Computed values

Compound & Space group & Method & Remark & ΔH$_{mix}$ relative to MnNiS$_{2}$O$_{8}$ (P-3m1) and MnPtS$_{2}$O$_{8}$ (P-3m1) [meV atom⁻¹] \\
\hline
Mn$_{2}$NiPtS$_{4}$O$_{16}$ & C2/m, No. 12 & r²SCAN & doubtful: it includes the strain energy of another functional's geometry & 9.852 \\